Computed values

cubic N4 Sc3 Zr1 [Pm-3m]; DFT (r2SCAN); formation energy from the elements -2.17 eV atom⁻¹
Y3Ru2Hg [P-3m1]; r²SCAN+rVV10; formation energy from the elements -0.38 eV atom⁻¹
monoclinic In1 S6 Sc3 [C2/c]; hybrid DFT (HSE06); formation energy from the elements -1.74 eV atom⁻¹
orthorhombic As2 Rh5 Th1 [Immm]; DFT (r2SCAN); formation energy from the elements -0.74 eV atom⁻¹
NaAlTi3O8 [Cm]; hybrid DFT (HSE06); formation energy from the elements -3.05 eV atom⁻¹
Ca2PdGa7 [P-4m2]; DFT (r2SCAN); formation energy from the elements -0.52 eV atom⁻¹
MgZn2Se3 [Cc]; DFT (r2SCAN); formation energy from the elements -1.05 eV atom⁻¹
monoclinic Cr1 Te4 V2 [Cm]; r²SCAN+rVV10; formation energy from the elements -0.55 eV atom⁻¹
CdZn4O5 [I-4m2]; hybrid DFT (HSE06); formation energy from the elements -1.41 eV atom⁻¹
chalcopyrite copper aluminum disulfide [I-42d]; hybrid DFT (HSE06); formation energy from the elements -0.99 eV atom⁻¹
hexagonal Co3 Ni2 Y1 [P6/mmm]; DFT (r2SCAN); formation energy from the elements -0.15 eV atom⁻¹
CuHgInTe3 [C2221]; DFT (r2SCAN); formation energy from the elements -0.31 eV atom⁻¹
2H-niobium disulfide [P63/mmc]; rev-vdW-DF2; formation energy from the elements -1.13 eV atom⁻¹ [experiment: NbS2 (phase not stated): formation enthalpy = -356 kJ/mol (298.15 K)]
CuSb [P63/mmc]; r²SCAN+rVV10; formation energy from the elements 0.03 eV atom⁻¹
tetragonal O4 Pd1 Pr2 [I4/mmm]; DFT (r2SCAN); formation energy from the elements -2.74 eV atom⁻¹
LiBiSnTe3 [P3m1]; r²SCAN+rVV10; formation energy from the elements -0.49 eV atom⁻¹
orthorhombic Bi2 Rh1 Sr1 [Immm]; r²SCAN+rVV10; formation energy from the elements -0.58 eV atom⁻¹
Na2PtTe2 [Cmc21]; r²SCAN+rVV10; formation energy from the elements -0.79 eV atom⁻¹
orthorhombic tungsten ditelluride; vdW-DF3-opt2; formation energy from the elements -0.08 eV atom⁻¹ [experiment: formation enthalpy = -38 kJ/mol, or -0.131 eV/atom (single crystal, 298.15 K, fluorine combustion calorimetry)]
rhombohedral Cr3 Hf2 Mo1 [R-3m]; optB88-vdW; formation energy from the elements -0.10 eV atom⁻¹
orthorhombic Nb5 Rh1 [Cmmm]; DFT (r2SCAN); formation energy from the elements -0.20 eV atom⁻¹
joséite-B (Bi4Te2S); r²SCAN+D4; formation energy from the elements -0.24 eV atom⁻¹
anatase-type zirconium dioxide; r²SCANh; formation energy from the elements -3.73 eV atom⁻¹ [experiment: ZrO2 (phase not stated): formation enthalpy = -1101 kJ/mol (298 K)]
GdY2Ni9 [R-3m]; DFT (r2SCAN); formation energy from the elements -0.34 eV atom⁻¹
orthorhombic Fe3 Pt13 [Amm2]; DFT (r2SCAN); formation energy from the elements -0.15 eV atom⁻¹
trigonal Bi1 Pt2 Te3 [P-3m1]; DFT (r2SCAN); formation energy from the elements -0.40 eV atom⁻¹
tetragonal Se1 Te1 Zn2 [I-42d]; hybrid DFT (HSE06); formation energy from the elements -0.73 eV atom⁻¹
defect chalcopyrite ZnGa2Se4 [I-4]; DFT (r2SCAN); formation energy from the elements -0.77 eV atom⁻¹
orthorhombic Cr1 Mg1 O4 V1 [Imma]; DFT (r2SCAN); formation energy from the elements -2.70 eV atom⁻¹
hexagonal Bi5 La3 Mg1 [P63/mcm]; r²SCAN+rVV10; formation energy from the elements -0.90 eV atom⁻¹
monoclinic C3 Ta2 V1 [C2/m]; DFT (r2SCAN); formation energy from the elements -0.62 eV atom⁻¹
monoclinic Ag2 Te3 Zr1 [C2/m]; hybrid DFT (HSE06); formation energy from the elements -0.63 eV atom⁻¹